First-principles data

Compound, System, Theory, Remark, Nuclear quadrupole coupling constant C_Q of ⁷¹Ga [MHz], Electric field gradient asymmetry parameter
amorphous InGaZnO4 (cooled at 3 K/ps), "Ga atom (neighbours O at 1.83, 1.90, 1.95 and 2.05 Å; H at 1.70 Å; nearest metal Zn at 2.90 Å; 1.7 Å from the defect) at interstitial H (charge -1; as H on metal; nearest metals Ga at 1.7 Å, Zn at 1.9 Å, Ga at 2.4 Å, Ga at 2.6 Å and Ga at 3.2 Å)", r²SCAN, such values missed their lab check; a learned potential made the glass; usually not the lowest form at this charge, 10.3, 0.69